DFT-HSE06 run on Ru3Hf3GeSi2 [P-62m, hexagonal] (remark: doubtful: it includes the strain energy of another functional's geometry) finished: formation energy = -1.0 eV/atom
DFT-r2SCAN run on Ni7Rh [Fm-3m, cubic] finished: formation energy = 0.0 eV/atom
vdW-DF3-opt2 run on Tl4Rh6NbTi [Cmmm, orthorhombic] (remark: doubtful: it includes the strain energy of another functional's geometry) finished: formation energy = -0.2 eV/atom
PET-MAD-S 1.6 (machine-learned potential) run on sulvanite Cu3NbS4 [P-43m] finished: formation energy = -0.7 eV/atom